Computed values

harmonic transition-state theory on RPBE//rev-vdW-DF2 run on reaction cyclo[C(CH3)(NCH3)N(CH3)SiH]* → SiHN(C(CH3)(NCH3))(CH3)* on Ni/Si-terminated NiSi(010) (axes b < a < c) finished: log10 of the forward rate constant in s⁻¹ (200 °C) = 11.7, log10 of the forward rate constant in s⁻¹ (300 °C) = 11.9, log10 of the forward rate constant in s⁻¹ (400 °C) = 12.0, log10 of the backward rate constant in s⁻¹ (300 °C) = 8.2
r2SCAN+rVV10 run on initially clean cubic TaN(100) with 10.4 nm⁻² of N replaced, each by 2 O, in-plane supercell area: 0.77 nm2 (remark: a rebuilt layer, which a real surface needn't reach; from a provisional projection; r2SCAN+rVV10's magnetism here may be an artefact; the slab may be too thin; the starting surface has a lower form) finished: mean ICOHP of the intact back bonds to N before the modification (surface Ta bonded to 1 O of the added atoms) = -3.31 eV, mean ICOHP of the intact back bonds to N after the modification (surface Ta bonded to 1 O of the added atoms) = -3.53 eV
LAK ΔSCF on r2SCAN geometries run on amorphous Ga-Zn oxide (Ga:Zn = 5:1), Ga atom (with a share of the trapped electrons; neighbours O at 1.87, 1.97 and 2.02 Å; nearest metal Ga at 2.54 Å; 1.78 Å from the defect) at an O vacancy holding one H (charge -1; as H on metal; the missing O was bonded to 2 Ga and 1 Zn; nearest metals Ga at 1.4 Å, Ga at 1.8 Å, Zn at 2.8 Å, Ga at 3.2 Å and Ga at 3.3 Å) (remark: not checked against measurements; a learned potential made the glass; metals trap two of the electrons; without the cell's charged background, about 0.2 eV higher per unit of positive charge) finished: core-level Ga 2p binding-energy shift (relative to its element's mean in the defect-free film) = -0.44 eV
ωB97M-V/SMD//B3LYP-D4 run on the aqueous cleavage of the Ti-N bond of TiF3-NHTi(OH)3 (a cluster model of the oxidised surface of a nitride of Ti) by HF with H3O⁺, 3 further explicit waters, etchant at 1 mol/L, its parts already together, an alternative to the lowest path found, a path on which the metal first binds the new group (remark: this method missed its lab check; the metal has fewer neighbors than in many solids, so may react far more easily than its film; the metal may hold too few waters; ωB97M-V's barriers on metals are below measured ones; forms with a further bridge, which can be much lower, were left out) finished: Gibbs energy barrier at 25 °C (largest rise from the reactants or any minimum reached first) = 45.8 kJ/mol
harmonic transition-state theory on r2SCAN+rVV10//rev-vdW-DF2 run on surface reaction SiHCl3_ad → SiHCl2_ad + Cl_ad on Si-terminated TaSi2(10-12) in the presence of 15.7 coadsorbed F per nm², periodic surface cell of 1.53 square nanometres (remark: the same calculation in rev-vdW-DF2 missed its lab check on clean surfaces' barriers; the surface itself rearranges; the layer rearranges into a lower form than its reference; the layer has a lower arrangement that the search missed; counts from the reactant's rearranged layer; the top may be too high, as its layer is in a higher form than the reactant's; the search may have missed a lower arrangement of the layer; may include a further rebuilding of the surface; further bonds break past the saddle) finished: log10 of the forward rate constant in s⁻¹ (200 °C) = -20.7, log10 of the forward rate constant in s⁻¹ (300 °C) = -14.9, log10 of the forward rate constant in s⁻¹ (400 °C) = -10.9
HSE06 on r2SCAN geometries run on Si3Ge (space group P-4m2) in which Be replaces 2.08% of the Si atoms (7.5×10²⁰ cm⁻³), ordered alloy, periodic neutral dopants, site beside 2 Si and 2 Ge, undoped r2SCAN lattice, site symmetry mm2, no SOC (remark: not checked against measurements; another form is close in energy, and other methods may prefer it) finished: shift of the valence band edge on doping (aligned at the host's cores) = 0.245 eV, spectral weight kept by the valence band edge = 95 %, share of the valence band edge on Be = 3.3 %, shift of the conduction band edge on doping (aligned at the host's cores) = 0.099 eV, spectral weight kept by the conduction band edge = 99 %, share of the conduction band edge on Be = 0.8 %
rev-vdW-DF2//r2SCAN+rVV10 run on initially bare Rh(111), after adsorbing 5.4 N per nm², reaction 1/2 N2(g) → N(surface), 0.75 nm² cell (remark: r2SCAN+rVV10 missed its lab check; r2SCAN+rVV10's magnetism here may be an artefact) finished: mean reaction energy (from zero up to this coverage) = -0.35 eV, mean reaction energy (from 4.0 per nm² up to this coverage) = -0.21 eV
DFT (r2SCAN) run on 4H-SiC [P63mc], Si on C's site next to interstitial O, on the hexagonal site of C, net spin 1 μB at charge -1 and 0 μB at charge -2 (remark: one charge is never the lowest (negative U)) finished: mass-weighted displacement ΔQ between the charge states (-1/-2) = 1.91 amu^½ Å, largest displacement of an atom between the charge states (-1/-2) = 0.24 Å
transition-state theory on r2SCAN+rVV10 run on HfSiO4 (amorphous), reaction Hf-O + H2S → Hf-SH + H-O of one molecule with one Hf-O bond, breaking one 2.09 Å bond, chosen for its low saddle-point energy, between an attacked Hf with 6 O ligands and a leaving O linking 3 Hf at 97° and 151° to the bond (remark: not checked against measurements; a learned potential made the glass; other bonds change too; the search is unsure in glasses with a metal; the attacked bond doesn't fully break; no tunnelling or back reaction) finished: log10 of the rate constant in s⁻¹ (once the molecule is beside the bond, 400 °C) = 7.6, log10 of the rate per bond in s⁻¹ (in equilibrium with the gas at 1 bar, 400 °C) = 6.3, log10 of the rate constant in s⁻¹ (once the molecule is beside the bond, 900 °C) = 10.1, log10 of the rate per bond in s⁻¹ (in equilibrium with the gas at 1 bar, 900 °C) = 5.8
RPBE//rev-vdW-DF2 run on RuCp2 adsorbed on Ru(0001) precovered with 3.8 NH per nm², 1.59 nm² cell (remark: the same calculation in rev-vdW-DF2 missed its lab check on clean surfaces) finished: adsorption energy (negative if bound) = 0.16 eV
r2SCAN+rVV10 run on bare Si(100) surface, p(2×2) buckled-dimer reconstruction, reaction SiH2(NHtBu)2 → SiH2(NHtBu)* + NHtBu* (dissociative adsorption), computational cell spanning 1.18 nm^2 (remark: crowded by its periodic images) finished: zero-point correction to the activation barrier (from the adsorbed state) = -0.02 eV, zero-point correction to the transition-state energy (relative to the separated reactants) = 0.02 eV
DFT (r2SCAN) run on GaAlAs2 (P-4m2) with Si on 3.12% of the Ga sites (3.4×10²⁰ cm⁻³), ordered alloy, periodic array of neutral dopants, at the undoped r2SCAN lattice (remark: not checked against measurements) finished: change from spin-orbit coupling in the Fermi level's depth in the band (undoped host with as many electrons in rigid bands) = -0.001 eV
r2SCAN on r2SCAN+rVV10 geometries run on pristine GaAs(110), surface As atom (bonded to 3 Ga, and to Si of the adsorbate; 0.3 Å below the adsorbate-free surface's top heavy atom) beside the adsorbed product of the step Si2Cl6 → SiCl3* + SiCl3* (SiCl3 = trichlorosilyl), coverage 0.74 × 10¹⁴ cm⁻² (remark: the product may have lower forms) finished: Bader charge of As (ground state) = -0.79 e, Bader charge of As (with the core hole, counting its charge) = -0.93 e
HSE06 on r2SCAN+rVV10 geometries run on 2H-WSe2:Hf (P63/mmc, [Hf] = 6.7×10²⁰ cm⁻³, 4.17% of W sites), layered bulk, neutral dopants in a periodic supercell, undoped r2SCAN+rVV10 lattice parameters, without SOC (remark: not checked against measurements; its carriers are neither clearly free nor bound) finished: shift on doping of the lowest level into which the conduction band edge splits = -0.017 eV, spectral weight of the lowest level into which the conduction band edge splits = 37 %, shift on doping of the second-lowest level into which the conduction band edge splits = 0.054 eV, spectral weight of the second-lowest level into which the conduction band edge splits = 30 %, shift on doping of the third-lowest level into which the conduction band edge splits = 0.122 eV, spectral weight of the third-lowest level into which the conduction band edge splits = 23 %
binary-encounter-Bethe (BEB) theory on G0W0 levels//ωB97X-D3(BJ) run on gaseous InCl(AsH3), name: (arsine)chloroindium (remark: not checked against measurements) finished: electron-impact ionization rate coefficient (Maxwellian electrons, kT = 2 eV) = 6.4e-16 m³/s, electron-impact ionization rate coefficient (Maxwellian electrons, kT = 3 eV) = 4.6e-15 m³/s, electron-impact ionization rate coefficient (Maxwellian electrons, kT = 5 eV) = 2.6e-14 m³/s, electron-impact ionization rate coefficient (Maxwellian electrons, kT = 10 eV) = 1.2e-13 m³/s
optB86b-vdW on r2SCAN geometries run on zirconium diboride (ZrB2) [P6/mmm], lithium interstitial (remark: not checked against measurements; may not be converged with the cell's size) finished: solution energy (against bulk Li) = 5.74 eV
hybrid DFT (HSE06) run on interstitial H near the interface of ZrO2/SiO2 on Si(001), 0.4 Å into the amorphous ZrO2 from interface 2, the first interface of SiO2 with ZrO2, bonded to 1 O at charge +1, bonded to 2 Zr at charge -1, Fermi level at the VBM of Si, against H2 molecules (remark: one site in one model; includes a wider rearrangement of the stack; not checked against measurements) finished: formation energy (charge +1) = -0.50 eV
LAK on r2SCAN geometries run on amorphous In-Zn mixed oxide with a molar In-to-Zn ratio of 1:3, In atom (bonded to 6 O; 2.76 Å from the defect) at interstitial H (charge +1; as a hydroxyl; nearest metals Zn at 2.3 Å, Zn at 2.5 Å, In at 2.8 Å, In at 2.8 Å and In at 3.0 Å) (remark: such values missed their lab check, which had only other elements; a learned potential made the glass; includes a lasting rearrangement of the glass) finished: quadrupole coupling C_Q of ¹¹⁵In = 30 MHz
RPBE on rescaled r2SCAN geometries run on additional C atom in a-Ta50N32O18, ensemble average over cells, no zero-point contribution (remark: not checked against measurements; a most stable site has a host atom moved to another place, and a lower one may have been missed; a cell of the glass isn't fully settled; a learned potential made the glass) finished: solution energy at the most stable site (per atom, from diamond) = -0.95 eV
optB88-vdW//rev-vdW-DF2 run on Si3H8 adsorbed on Si-terminated CoSi2(111) precovered with 2.7 Me-amd per nm², 1.49 nm² cell, Me-amd: N,N'-dimethylacetamidinate (remark: the same calculation in rev-vdW-DF2 missed its lab check on clean surfaces; the layer has a lower arrangement that the search missed) finished: adsorption energy (negative if bound) = -0.69 eV
hybrid DFT (HSE06) run on missing O atom with N added, near the boundary of amorphous Hf0.5Zr0.5O2 on amorphous SiO2, 1.2 Å into the a-Hf0.5Zr0.5O2 from interface 1 (remark: one site in one model; a metastable level; the defect moves or rebonds away from this site; includes a wider rearrangement of the stack; its depth differs with its charge; this method missed its lab check) finished: transition level above valence band of amorphous Hf0.5Zr0.5O2 (+3/+2) = 2.86 eV, transition level above valence band of amorphous Hf0.5Zr0.5O2 (+2/+1) = 2.48 eV
HSE06 ΔSCF on r2SCAN geometries run on amorphous InGaZnO_x (In/Ga/Zn molar ratio 1/1/4), In atom (with a share of the trapped electrons; neighbours O at 2.11, 2.12 and 2.12 Å; nearest metal In at 2.80 Å; 1.77 Å from the defect) at an O vacancy with one H 3.6 Å away (charge -1; as H on metal; the missing O was bonded to 2 In and 2 Zn; the metals nearest to the vacant site are In at 1.8 Å, In at 2.1 Å, Zn at 2.3 Å, Zn at 2.4 Å and In at 3.5 Å) (remark: not checked against measurements; a learned potential made the glass; it may ionize in a larger cell; metals trap two of the electrons, and in HSE06 such forms are almost never as stable as charge +1; without the cell's charged background, about 0.2 eV higher per unit of positive charge) finished: core-level In 3d binding-energy shift (relative to its element's mean in the defect-free film) = -0.89 eV
HSE06 ΔSCF on r2SCAN geometries run on HZO (HfZrO4) [Pc], tantalum dopant on a hafnium site next to a strontium dopant on a hafnium site, polar orthorhombic phase, Hf and Zr in alternate (001) planes, charge -1, atom: O with 1 Ta at 1.86 Å, 1 Zr at 2.19 Å and 1 Sr at 2.44 Å, 1.9 Å from the defect (remark: such values missed their lab check) finished: core-level O 1s binding-energy shift (relative to the same site in the perfect crystal) = 0.11 eV, core-level O 1s binding-energy shift (relative to the mean over O's sites in the perfect crystal) = -0.13 eV
B3LYP-D4/C-PCM run on intermediate of water-mediated Ge-Si bond cleavage in GeH2(SiH3)-SiH3 (SiGe cluster model) in aqueous solution, 4 further explicit waters, in pure water, direct path with no adduct; at this point: with the bond broken and a new group on the center finished: Ge-Si distance (bond to the leaving group) = 4.252 Å